Task: estimate the harmonic transition-state theory on rev-vdW-DF2 result for HI* dissociation into H* and I* on CO-covered Ir(111) (CO coverage 7.8 nm⁻²) (slab cell with a surface area of 1.03 nm²) (remark: this method missed its lab check on clean surfaces' barriers; the layer rearranges into a higher form than its reference, and a lower one may exist; any barrier to entering the layer is left out; the saddle is mainly another motion than the bond's breaking).
Answer: log10 of the reactive sticking coefficient at 300 °C, neglecting site blocking by the layer -0.2